Simulation summary

CaPtH6 (R-3m)
functional: r2SCAN
relative mass loss Δm/m_0 for the first H2 release step: 0.84 %

Si3As4 (P-43m)
functional: r2SCAN
B_0: 66 GPa

MgZn2Be2Te5 (P2_1)
functional: r2SCAN+rVV10
net magnetic moment μ: 0.0 μ_B/atom

Mn5Fe2S8 (Cm)
functional: r2SCAN
net magnetization μ₀M with unconstrained spin directions: 0.39 T
energy of the FM state above the lowest magnetic order (collinear or noncollinear): 335 meV per magnetic atom

CoO (cobaltous oxide) (P4_2/mnm)
functional: r2SCAN+U
D_calc: 4.97 g cm⁻³
energy above the lowest-energy combination of other phases: 37 meV per atom
experiment: CoO (Fm-3m): density = 6.438 g/cm³ (298 K)

CaAgCoF6 (P-1)
functional: r2SCAN+U
mean atomic volume: 13 Å^3/atom

TlAgBiF6 (Cmmm)
functional: derived from G0W0 from HSE06
G0W0 correction to the HSE06 band gap: 1.60 eV

CuCoIn2Se5 (P1)
functional: r2SCAN+rVV10
remark: the magnetic order is undecided
maximum atomic magnetic moment μ_max: 1.14 Bohr magnetons
J_s: 0.01 T
modulus of the electron spin polarization P(E_F): 7 %
energy by which FM order is favored over the best competing order: 0.0 meV per magnetic atom

InIr2O6 (P21/m)
functional: r2SCAN
shear modulus: 83 GPa
E-modulus: 219 GPa

LuCr4Si2 (Pnnm), (211) surface
functional: r2SCAN
E_surf: 1.8 J m-2

Gd2MgO4 (P63/mmc)
functional: r2SCAN
D_calc: 7.04 g cm⁻³
energy above the lowest-energy combination of other phases: 94 meV per atom
E_coh: 6.43 eV atom⁻¹

CsSr4YAs4 (Cc)
functional: r2SCAN
calculated E_g^dir: 0.78 eV

Ti3CdB4 (P-6m2)
functional: r2SCAN
shear modulus: 102.1 GPa
E-modulus: 255 GPa

Ti4VGa (P2_1/m)
functional: r2SCAN
D_calc: 5.31 g cm⁻³
E_coh: 4.59 eV atom⁻¹
total DOS at the Fermi energy: 0.845 per eV per atom

Cu2Hg2SiSe5 (C2221)
functional: r2SCAN+rVV10
E_form: -0.3 eV atom⁻¹

Rb4Pb3Sn (I-4)
functional: r2SCAN+rVV10
shear modulus: 8 GPa
E-modulus: 20.1 GPa

NaRh2NbO6 (P6_3/m)
functional: r2SCAN
net magnetic moment μ: 0.0 μ_B/atom

SrLuAuTe3 (Cmcm)
functional: r2SCAN+rVV10
calculated E_g^dir: 1.14 eV

ErH2(BH4) (P-1)
functional: r2SCAN+rVV10
E_form: -0.4 eV atom⁻¹

Fe18C5 (P312)
functional: r2SCAN
mean atomic volume: 10 Å^3/atom

BeB9O13(OH)3 (P1)
functional: r2SCAN
mean atomic volume: 7 Å^3/atom

As4Te4 (P-1), no spin
functional: r2SCAN+rVV10
D_calc: 5.52 g cm⁻³
E_coh: 2.73 eV atom⁻¹

InPaO4 (C2/c)
functional: r2SCAN
E_form: -3.0 eV atom⁻¹

CrB (Cmcm), (010) surface
functional: r2SCAN
work function φ: 4.3 eV
experiment: CrB (Cmcm): work function = 3.03 eV (298 K)